Boltzmann equation in r2SCAN+rVV10 run on GeSc2Se (R-3m, no. 166) finished: fractional contribution of intermode tunnelling to κ_ph at T = 300 K from the phonon Boltzmann equation in r2SCAN = 1.00 %, mean phonon Γ/ω at 300 K (r2SCAN BTE) = 0.60 %
Boltzmann equation in r2SCAN run on AlSiCN (Pmn21) finished: fractional contribution of intermode tunnelling to κ_ph at T = 300 K from the phonon Boltzmann equation in r2SCAN = 0.04 %, max-to-min anisotropy ratio of the phonon thermal conductivity at 300 K from r²SCAN BTE calculations = 1.23, lowest directional κ_L at 300 K (r2SCAN, phonon BTE) = 240.17 W/(m·K), mean phonon Γ/ω at 300 K (r2SCAN BTE) = 0.17 %, r2SCAN direction-averaged lattice thermal conductivity κ_L at 300 K = 259.1 W/(m·K)
Boltzmann equation in r2SCAN run on Ba3Ga4O9 (P-1) finished: fractional contribution of intermode tunnelling to κ_ph at T = 300 K from the phonon Boltzmann equation in r2SCAN = 24.46 %, max-to-min anisotropy ratio of the phonon thermal conductivity at 300 K from r²SCAN BTE calculations = 1.25, lowest directional κ_L at 300 K (r2SCAN, phonon BTE) = 1.38 W/(m·K), mean phonon Γ/ω at 300 K (r2SCAN BTE) = 3.10 %, r2SCAN direction-averaged lattice thermal conductivity κ_L at 300 K = 1.51 W/(m·K)
Boltzmann equation in r2SCAN run on Cu2RbS4V (Ama2, no. 40) finished: fractional contribution of intermode tunnelling to κ_ph at T = 300 K from the phonon Boltzmann equation in r2SCAN = 12.00 %, max-to-min anisotropy ratio of the phonon thermal conductivity at 300 K from r²SCAN BTE calculations = 3.74, lowest directional κ_L at 300 K (r2SCAN, phonon BTE) = 0.35 W/(m·K), mean phonon Γ/ω at 300 K (r2SCAN BTE) = 3.40 %, r2SCAN direction-averaged lattice thermal conductivity κ_L at 300 K = 0.80 W/(m·K)
Boltzmann equation in r2SCAN run on rutile tin dioxide finished: fractional contribution of intermode tunnelling to κ_ph at T = 300 K from the phonon Boltzmann equation in r2SCAN = 0.00 %, max-to-min anisotropy ratio of the phonon thermal conductivity at 300 K from r²SCAN BTE calculations = 1.52, lowest directional κ_L at 300 K (r2SCAN, phonon BTE) = 39.25 W/(m·K), r2SCAN average phonon linewidth-to-frequency ratio at 300 K = 0.7 %, r2SCAN direction-averaged lattice thermal conductivity κ_L at 300 K = 46.11 W/(m·K); vs measured: thermal conductivity = 0.295 W/(cm K), or 29.5 W/(m K) (ceramic, 338.2 K, 98 wt% SnO2, bulk density 6.5 g/cm3)
Boltzmann equation in r2SCAN+rVV10 run on zincblende gallium arsenide finished: fractional contribution of intermode tunnelling to κ_ph at T = 300 K from the phonon Boltzmann equation in r2SCAN = 0.32 %, max-to-min anisotropy ratio of the phonon thermal conductivity at 300 K from r²SCAN BTE calculations = 1.00, lowest directional κ_L at 300 K (r2SCAN, phonon BTE) = 45.97 W/(m·K), mean phonon Γ/ω at 300 K (r2SCAN BTE) = 0.52 %, average κ_L at 300 K (BTE, r2SCAN) = 45.97 W/(m·K); vs measured: thermal conductivity = 0.45 W/(cm K) (zincblende)
Boltzmann equation in r2SCAN run on Ge2KO6Sc (C2/c, no. 15) finished: fractional contribution of intermode tunnelling to κ_ph at T = 300 K from the phonon Boltzmann equation in r2SCAN = 8.06 %, max-to-min anisotropy ratio of the phonon thermal conductivity at 300 K from r²SCAN BTE calculations = 1.21, lowest directional κ_L at 300 K (r2SCAN, phonon BTE) = 5.08 W/(m·K), mean phonon Γ/ω at 300 K (r2SCAN BTE) = 1.60 %, r2SCAN direction-averaged lattice thermal conductivity κ_L at 300 K = 5.49 W/(m·K)
Boltzmann equation in r2SCAN run on BaO12W4 (Im-3m, no. 229) finished: fractional contribution of intermode tunnelling to κ_ph at T = 300 K from the phonon Boltzmann equation in r2SCAN = 4.66 %, mean phonon Γ/ω at 300 K (r2SCAN BTE) = 1.31 %
Boltzmann equation in r2SCAN run on wurtzite-derived Mg2SbN3 (Cmc21) finished: fractional contribution of intermode tunnelling to κ_ph at T = 300 K from the phonon Boltzmann equation in r2SCAN = 0.36 %, max-to-min anisotropy ratio of the phonon thermal conductivity at 300 K from r²SCAN BTE calculations = 1.25, lowest directional κ_L at 300 K (r2SCAN, phonon BTE) = 38.36 W/(m·K), mean phonon Γ/ω at 300 K (r2SCAN BTE) = 0.48 %, average κ_L at 300 K (BTE, r2SCAN) = 41.72 W/(m·K), average lattice thermal conductivity at 300 K for a grain size of 20 nm (r2SCAN) = 7.4 W/(m·K)
Boltzmann equation in r2SCAN run on MgMnO3 (R-3) finished: fractional contribution of intermode tunnelling to κ_ph at T = 300 K from the phonon Boltzmann equation in r2SCAN = 1.48 %, r2SCAN average phonon linewidth-to-frequency ratio at 300 K = 0.8 %
Boltzmann equation in r2SCAN run on AlGa3N4 (Pm, no. 6) finished: fractional contribution of intermode tunnelling to κ_ph at T = 300 K from the phonon Boltzmann equation in r2SCAN = 0.05 %, max-to-min anisotropy ratio of the phonon thermal conductivity at 300 K from r²SCAN BTE calculations = 1.30, lowest directional κ_L at 300 K (r2SCAN, phonon BTE) = 126.53 W/(m·K), mean phonon Γ/ω at 300 K (r2SCAN BTE) = 0.30 %, r2SCAN direction-averaged lattice thermal conductivity κ_L at 300 K = 141.3 W/(m·K)
Boltzmann equation in r2SCAN run on zincblende aluminum phosphide finished: fractional contribution of intermode tunnelling to κ_ph at T = 300 K from the phonon Boltzmann equation in r2SCAN = 0.00 %, max-to-min anisotropy ratio of the phonon thermal conductivity at 300 K from r²SCAN BTE calculations = 1.00, lowest directional κ_L at 300 K (r2SCAN, phonon BTE) = 106.44 W/(m·K), mean phonon Γ/ω at 300 K (r2SCAN BTE) = 0.30 %, r2SCAN direction-averaged lattice thermal conductivity κ_L at 300 K = 106.44 W/(m·K); vs measured: thermal conductivity = 92 W/(m K) (sphalerite, 300 K)
Boltzmann equation in r2SCAN run on PbS2 (lead(IV) sulfide) (Fd-3m, no. 227) finished: fractional contribution of intermode tunnelling to κ_ph at T = 300 K from the phonon Boltzmann equation in r2SCAN = 10.48 %, max-to-min anisotropy ratio of the phonon thermal conductivity at 300 K from r²SCAN BTE calculations = 1.00, lowest directional κ_L at 300 K (r2SCAN, phonon BTE) = 2.93 W/(m·K), mean phonon Γ/ω at 300 K (r2SCAN BTE) = 4.02 %, r2SCAN direction-averaged lattice thermal conductivity κ_L at 300 K = 2.93 W/(m·K)
Boltzmann equation in r2SCAN run on Al2CS (I-42d) finished: fractional contribution of intermode tunnelling to κ_ph at T = 300 K from the phonon Boltzmann equation in r2SCAN = 0.40 %, max-to-min anisotropy ratio of the phonon thermal conductivity at 300 K from r²SCAN BTE calculations = 1.12, lowest directional κ_L at 300 K (r2SCAN, phonon BTE) = 62.20 W/(m·K), mean phonon Γ/ω at 300 K (r2SCAN BTE) = 0.29 %, average κ_L at 300 K (BTE, r2SCAN) = 64.62 W/(m·K)
Boltzmann equation in r2SCAN+rVV10 run on alpha-platinum dioxide (P63mc, no. 186) finished: fractional contribution of intermode tunnelling to κ_ph at T = 300 K from the phonon Boltzmann equation in r2SCAN = 0.03 %, max-to-min anisotropy ratio of the phonon thermal conductivity at 300 K from r²SCAN BTE calculations = 83.29, lowest directional κ_L at 300 K (r2SCAN, phonon BTE) = 5.32 W/(m·K), mean phonon Γ/ω at 300 K (r2SCAN BTE) = 0.17 %, average κ_L at 300 K (BTE, r2SCAN) = 297.20 W/(m·K), average κ_lat (r2SCAN+vdW, 300 K, grain size 20 nm) = 20.8 W/(m·K)
Boltzmann equation in r2SCAN run on AlInO6Zn3 (R3m, no. 160) finished: fractional contribution of intermode tunnelling to κ_ph at T = 300 K from the phonon Boltzmann equation in r2SCAN = 0.89 %, max-to-min anisotropy ratio of the phonon thermal conductivity at 300 K from r²SCAN BTE calculations = 2.04, lowest directional κ_L at 300 K (r2SCAN, phonon BTE) = 15.00 W/(m·K), mean phonon Γ/ω at 300 K (r2SCAN BTE) = 1.02 %, r2SCAN direction-averaged lattice thermal conductivity κ_L at 300 K = 25.4 W/(m·K)
Boltzmann equation in r2SCAN run on CrCuHfSe4 (Imma, no. 74) finished: fractional contribution of intermode tunnelling to κ_ph at T = 300 K from the phonon Boltzmann equation in r2SCAN = 4.10 %, r2SCAN average phonon linewidth-to-frequency ratio at 300 K = 2.2 %
Boltzmann equation in r2SCAN run on MgO (magnesium oxide) (Fm-3m, no. 225) finished: fractional contribution of intermode tunnelling to κ_ph at T = 300 K from the phonon Boltzmann equation in r2SCAN = 0.40 %, max-to-min anisotropy ratio of the phonon thermal conductivity at 300 K from r²SCAN BTE calculations = 1.00, lowest directional κ_L at 300 K (r2SCAN, phonon BTE) = 58.11 W/(m·K), mean phonon Γ/ω at 300 K (r2SCAN BTE) = 0.72 %, r2SCAN direction-averaged lattice thermal conductivity κ_L at 300 K = 58.11 W/(m·K); vs measured: thermal conductivity = 36 W/(m K) (approximate value)
Boltzmann equation in r2SCAN run on BeCu2GeS4 (I-42m, no. 121) finished: fractional contribution of intermode tunnelling to κ_ph at T = 300 K from the phonon Boltzmann equation in r2SCAN = 1.61 %, max-to-min anisotropy ratio of the phonon thermal conductivity at 300 K from r²SCAN BTE calculations = 1.10, lowest directional κ_L at 300 K (r2SCAN, phonon BTE) = 8.62 W/(m·K), mean phonon Γ/ω at 300 K (r2SCAN BTE) = 2.06 %, average κ_L at 300 K (BTE, r2SCAN) = 9.20 W/(m·K)
Boltzmann equation in r2SCAN run on CdCN2 (cadmium cyanamide) (R-3m, no. 166) finished: fractional contribution of intermode tunnelling to κ_ph at T = 300 K from the phonon Boltzmann equation in r2SCAN = 8.13 %, max-to-min anisotropy ratio of the phonon thermal conductivity at 300 K from r²SCAN BTE calculations = 1.66, lowest directional κ_L at 300 K (r2SCAN, phonon BTE) = 5.22 W/(m·K), mean phonon Γ/ω at 300 K (r2SCAN BTE) = 4.52 %, r2SCAN direction-averaged lattice thermal conductivity κ_L at 300 K = 6.37 W/(m·K)
Boltzmann equation in r2SCAN run on Ga2GeO5 (Pnnm, no. 58) finished: fractional contribution of intermode tunnelling to κ_ph at T = 300 K from the phonon Boltzmann equation in r2SCAN = 18.44 %, max-to-min anisotropy ratio of the phonon thermal conductivity at 300 K from r²SCAN BTE calculations = 1.45, lowest directional κ_L at 300 K (r2SCAN, phonon BTE) = 2.51 W/(m·K), mean phonon Γ/ω at 300 K (r2SCAN BTE) = 3.39 %, r2SCAN direction-averaged lattice thermal conductivity κ_L at 300 K = 3.19 W/(m·K)
Boltzmann equation in r2SCAN run on Cd2GeN4Sn (Pmn21, no. 31) finished: fractional contribution of intermode tunnelling to κ_ph at T = 300 K from the phonon Boltzmann equation in r2SCAN = 0.52 %, max-to-min anisotropy ratio of the phonon thermal conductivity at 300 K from r²SCAN BTE calculations = 1.36, lowest directional κ_L at 300 K (r2SCAN, phonon BTE) = 19.78 W/(m·K), mean phonon Γ/ω at 300 K (r2SCAN BTE) = 0.55 %, r2SCAN direction-averaged lattice thermal conductivity κ_L at 300 K = 24.3 W/(m·K)
Boltzmann equation in r2SCAN run on Cu2GeSeTe2 (Cmc21, no. 36) finished: fractional contribution of intermode tunnelling to κ_ph at T = 300 K from the phonon Boltzmann equation in r2SCAN = 2.32 %, r2SCAN average phonon linewidth-to-frequency ratio at 300 K = 1.6 %
Boltzmann equation in r2SCAN run on stannite CuZn2InS4 (I-42m) finished: fractional contribution of intermode tunnelling to κ_ph at T = 300 K from the phonon Boltzmann equation in r2SCAN = 1.30 %, max-to-min anisotropy ratio of the phonon thermal conductivity at 300 K from r²SCAN BTE calculations = 1.01, lowest directional κ_L at 300 K (r2SCAN, phonon BTE) = 13.44 W/(m·K), mean phonon Γ/ω at 300 K (r2SCAN BTE) = 1.55 %, r2SCAN direction-averaged lattice thermal conductivity κ_L at 300 K = 13.6 W/(m·K)